DFT results

1. amorphous SiO₂ with a methylated surface, used as a model of SiOCH, having 2.8 Si-CH₃ and 1.4 OH per square nanometer, reaction O-[C3H9Si]* + RuCpEt(CO)2 → O-Ru(C5H5)(CO)2* + [C3H9Si]Et (RuCpEt(CO)2 = dicarbonyl(cyclopentadienyl)(ethyl)ruthenium) at a full inhibitor layer of (dimethylamino)trimethylsilane (bound by SiMe3(NMe2) + H* → SiC3H9* + C2H7N; 0.7 per nm²), 1.45 nm² supercell: ωB97M-V//r2SCAN+rVV10 (remark: not checked against measurements; a higher saddle may lie on the way; a spectator ligand has slipped on or left its metal; one patch of a glass that a learned potential made; the slab may have a lower form) apparent barrier (transition state vs. separated reactants) 3.07 eV, Ea from the adsorbed state 3.77 eV